Simulation summary

isolated Se⁰–Y⁰ atom pair, lowest-lying electronic state obtained / scalar-relativistic r2SCAN / energy of the highest occupied orbital at an internuclear distance of 0.7 Å: -3.72 eV / energy of the highest occupied orbital at an internuclear distance of 0.8 Å: -3.21 eV / energy of the highest occupied orbital at an internuclear distance of 0.9 Å: -2.68 eV / energy of the highest occupied orbital at an internuclear distance of 1 Å: -3.30 eV / energy of the highest occupied orbital at an internuclear distance of 1.1 Å: -3.42 eV / energy of the highest occupied orbital at an internuclear distance of 1.2 Å: -3.17 eV
a free-standing (111) film of 2 cation layers cut from monoclinic (P21/c) HfO2, in-plane lattice relaxed, with areas as cut, bare / r2SCAN+rVV10 (remark: not checked against measurements; the film left that phase as it relaxed, and what it became depends on the search; the k-mesh can miss a band edge) / mean ionization potential (IP) of the top and bottom surfaces: 7.83 eV / average electron affinity (EA) of the top and bottom surfaces: 2.62 eV / computed energy band gap (counting any surface states): 5.2 eV
the gas-phase ion-pair formation e⁻ + InH2(OSiMe3) → InH(OSiMe3)⁺ + H⁻ + e⁻ / r2SCAN-D4//ωB97X-D3(BJ) (remark: not checked against measurements) / thermodynamic threshold energy at 0 K: 8.91 eV
Zr(NEtMe)4 adsorbed on bare Pt(111), coverage 0.60 per nm², intact / r2SCAN+rVV10 / shortest Zr-Pt bond length between adsorbate and surface: 2.81 angstrom / shortest N-Pt bond length between adsorbate and surface: 2.08 angstrom / largest change in d(Zr–N) from the free to the adsorbed molecule: 0.335 angstrom / largest change in d(C–N) from the free to the adsorbed molecule: 0.034 angstrom / largest change in d(C–H) from the free to the adsorbed molecule: 0.015 angstrom
Zn-for-Mo substitution in a freestanding 2H-phase MoS<sub>2</sub> monolayer / HSE06 (remark: such sites, shapes and spins missed their lab check) / Bader partial charge on the Zn atom, cell charge -1: 0.99 e / minimum Zn–S distance for defect charge -2: 2.48 angstrom / Bader partial charge on the Zn atom, cell charge -2: 1.02 e
dried non-crystalline SiO<sub>2</sub> with strained, surface-exposed Si and free OH at an areal density of 1.4 nm⁻², C atom (in C3H7Cl2Si; bonded to 2 H and 2 C) of reacted Si(nPr)Cl3 (split into C3H7Cl2Si (on O) and Cl (on Si)), coverage 0.69 × 10¹⁴ cm⁻² / PBEsol ΔSCF on r2SCAN+rVV10 geometries (remark: not checked against measurements; one small patch, and a learned potential made the glass; the surface is metastable, as it has a lower form; other products may be lower) / core-level C 1s binding-energy shift (relative to C bonded to 2 H and 2 C in gaseous Si(nPr)Cl3): -0.40 eV
amorphous Si<sub>3</sub>N<sub>4</sub>, surface groups: 4.3 NH<sub>2</sub>/nm² + 4.3 NH/nm², reaction [C2H3O2]* + Ru(tmm)(CO)3 → [C2H3O2]Ru(tmm)(CO)2* + CO (Ru(tmm)(CO)3 = tricarbonyl(trimethylenemethane)ruthenium) at a full inhibitor layer of acetic acid (bound by AcOH + NH2* → C2H3O2* + NH3; 4.3 per nm²), 1.16 nm² supercell / optB88-vdW//r2SCAN+rVV10 (remark: not checked against measurements; an unconfirmed saddle; its edge-sharing tetrahedra may be unusually reactive; one patch of a glass that a learned potential made; the slab has a lower form) / transition-state level, with the zero of energy at the separated reactants: 1.05 eV / surface reaction barrier starting from the adsorbed state: 1.87 eV
gas-phase EI fragmentation pathway WFCl + e⁻ → WF + Cl⁺ + 2e⁻ / CCSD(T)//ωB97X-D3(BJ) (remark: not checked against measurements; includes a large, rough spin-orbit shift; a ground state's spin is unsure) / thermodynamic threshold energy at 0 K: 17.72 eV
B-ditantalum pentoxide, Li<sub>Ta</sub> defect / HSE06 (remark: this charge state isn't settled) / d<sub>NN</sub>(Li–O) at q = -1: 1.93 angstrom / Li displacement from the ideal lattice site, charge state -1: 0.39 angstrom / d<sub>NN</sub>(Li–O) at q = -4: 1.91 angstrom / Li displacement from the ideal lattice site, charge state -4: 0.07 angstrom
reaction Ru(dmpd)* + O* → Ru* + CH3C(CH2)CHC(CH3)CH2O* on Ru(0001), dmpd: 2,4-dimethylpentadienyl / harmonic transition-state theory on optB88-vdW//rev-vdW-DF2 (remark: the same calculation in rev-vdW-DF2 missed its lab check on barriers; the saddle is only one stage's, and another may be higher; DFT didn't follow the whole path; the saddle is mainly another motion than the bond's breaking) / log10(k<sub>f</sub>/s⁻¹) at 200 °C, per site at unit coverages: -13.1 / log10(k<sub>f</sub>/s⁻¹) at 300 °C, per site at unit coverages: -8.7 / log10(k<sub>f</sub>/s⁻¹) at 400 °C, per site at unit coverages: -5.6 / base-10 logarithm of the per-site reverse rate constant in s⁻¹ at 300 °C and unit coverages: -0.2
BHBr adsorbed on Mo(110) / rev-vdW-DF2 / total net Bader charge summed over the adsorbate atoms: -0.73 e / adsorption-induced work function shift Δφ for a surface area of 1.12 nm² per adsorbate: -0.14 eV / highest unscaled harmonic adsorbate frequency ω<sub>max</sub>: 2023 1/cm
the aqueous half-reaction [Ru(OH)2(H2O)4]⁺ + H⁺ + e⁻ ⇌ [Ru(OH)(H2O)5]⁺ / ωB97M-V/SMD//B3LYP-D4 with 12 explicit outer waters (remark: the method's mean absolute error on like measurements is 0.19 V) / standard reduction potential E° versus the standard hydrogen electrode: 0.01 V
ferroelectric orthorhombic (Pca2_1) Hf<sub>0.5</sub>Zr<sub>0.5</sub>O<sub>2</sub> (001) film sandwiched between short-circuited SrO-terminated SrVO<sub>3</sub>(001) electrodes, 8 cation planes thick, ordered alloy, cubic perovskite SrVO3 strained to fit the film, abrupt single-domain model, polarization counted from cubic fluorite / RPBE on r2SCAN+rVV10 geometries (remark: not checked against measurements; the electrode is strained by up to 6.8%; sensitive to spin) / out-of-plane internal field E<sub>int</sub> in the film (positive if parallel to the polarization): 2.1 MV/cm
zinc-blende GaAs (F-43m), Si on Ga's site next to a vacancy of As, net spin 0 μB at charge +2 and 1 μB at charge +1, in a metastable form at charge +2 / r²SCAN (remark: one charge is never the lowest (negative U); the pair isn't bound at some charges) / ΔQ (+2/+1): 11.75 amu^½ Å / maximum displacement of any atom between the q = +2 and q = +1 geometries: 0.86 angstrom
clean (111) surface of copper, reaction [C5H4N]* + Ru(EtCp)2 → EtCp* + [C5H4N]Ru(EtCp)* (Ru(EtCp)2 = bis(ethylcyclopentadienyl)ruthenium) at a full inhibitor layer of pyridine (bound by pyridine → C5H4N* + ½ H2; 4.7 per nm²), supercell area 1.48 nm², p<sub>gas</sub> = 10 Pa / transition-state theory on r2SCAN+rVV10 (remark: not checked against measurements; from a constrained structure, not a true saddle; with estimated vibrations) / log10(A / s⁻¹) for the reaction from the adsorbed state at 250 °C: 13.9 / log k (base 10, k in s⁻¹) for the surface reaction from the adsorbed state at 250 °C: -51.1
amorphous InGaZnO<sub>4</sub> with a low mass density of 4.75 g cm⁻³, O atom (bonded to 1 In and 3 Zn; 3.92 Å from the defect) at interstitial H (charge -1; as H on metal; nearest metals Zn at 1.6 Å, In at 2.1 Å, Zn at 2.1 Å, Ga at 3.0 Å and In at 3.2 Å) / r²SCAN (remark: such values missed their lab check; a learned potential made the glass; usually not the lowest form at this charge) / ¹⁷O quadrupolar coupling constant C_Q: 2.28 MHz / η<sub>Q</sub>: 0.56
GaN (wurtzite), Zn content 16.7% and Si content 16.7% of cation sites, (0001) film, ε<sub>xx</sub> = ε<sub>yy</sub> = -2%, single SQS cell (Ga<sub>32</sub>Zn<sub>8</sub>Si<sub>8</sub>N<sub>48</sub>), single ferroelectric domain / r²SCAN (remark: not checked against measurements) / C11: 389 GPa / C12: 162 GPa / C13: 107 GPa / C33: 431 GPa / C44: 92 GPa
Si substituting for Ni at the Σ11 (113)[1-10] symmetric tilt grain boundary in fluorite NiSi2, one antisite atom per 0.72 nm² / PBEsol (remark: not checked against measurements) / Rice-Wang embrittlement energy per antisite atom, negative if embrittling, antisite atom at the most stable site of either fracture surface: -1.11 eV
aqueous [CuO(H2O)4]⁺, square pyramidal, triplet / ωB97M-V/SMD//B3LYP-D4 with no outer waters / Cu–oxo Wiberg bond index: 0.45 / minimum copper–water Wiberg bond index: 0.07 / max. WBI(Cu–OH2): 0.15
gas-phase dissociation Ta(iPr)F4⁻ → Ta(iPr)F3 + F⁻ / ωB97M-V//ωB97X-D3(BJ) (remark: not checked against measurements) / ΔE of dissociation at 0 K: 3.69 eV
individual tungsten atom on otherwise adsorbate-free silicon (100) with rows of buckled dimers forming a p(2×2) structure / r2SCAN+rVV10 (remark: this method missed its lab check on metal adatoms; it lies within the top layers, so is no ordinary adatom) / E<sub>ads</sub> (vs. isolated atom, negative = bound): -5.857 eV
splitting of the SiH-Si surface dimer at its Si-Si bond by HF<sub>2</sub>⁻ dissolved in water, on a nine-atom Si(100) cage with added H termination that models silicon, microsolvated by 3 extra waters, 1 mol/L etchant, associative route / LC-ωPBE-D3(BJ)/SMD//B3LYP-D4 (remark: this method missed its lab check) / Gibbs energy change ΔG for forming the prereaction complex from the separated reactants at 25 °C: 28.9 kJ mol⁻¹ / Gibbs free energy of the first transition state (Si-F bond formation) relative to the separated reactants at 25 °C: 78.0 kJ mol⁻¹ / Gibbs free energy of the first intermediate (adduct) relative to the separated reactants at 25 °C: 71.7 kJ mol⁻¹ / G<sub>rel</sub> of intermediate 2 after bond scission and attachment of a new group to the center (25 °C, reference: separated reactants): 95.8 kJ mol⁻¹ / Gibbs free energy change at 25 °C from the isolated reactants to the third transition state (transfer of hydrogen): 93.2 kJ mol⁻¹ / ΔG of the product complex vs. separated reactants (25 °C): -39.5 kJ mol⁻¹
a Si dangling bond (backed by three C) near the interface of SiO2 on the polar faces of 4H-SiC (model 3), 0.6 Å into the 4H-SiC from interface 1, the Si face, (0001), of 4H-SiC against SiO2, total charge +1, reaction: Si-H + H on an anion → bare Si + H2 / HISS + transition-state theory with a kT/h prefactor (remark: one path at one site in one model; the same calculation in HSE06 missed its lab check) / log10 of the ZPE-corrected reverse rate constant in s⁻¹ at 125 °C: 6.2 / log10 of the ZPE-corrected reverse rate constant in s⁻¹ at 400 °C: 9.1
transition state of the first step in aqueous-phase Sn-O cleavage of the SnO<sub>2</sub> model compound Sn(OH)<sub>3</sub>-OSn(OH)<sub>3</sub> by F⁻, 4 further explicit waters, etchant at 1 mol/L, a path on which the metal first binds the new group; at this point: Sn-F forms and 2 H transfers / ωB97M-V/SMD//B3LYP-D4 / Wiberg bond index of the Sn–O bond to the leaving group: 0.39 / IAO-derived charge of the tin center: 1.94 e / net atomic charge of the leaving O from IAO population analysis: -0.84 e / WBI of the forming Sn–F bond: 0.08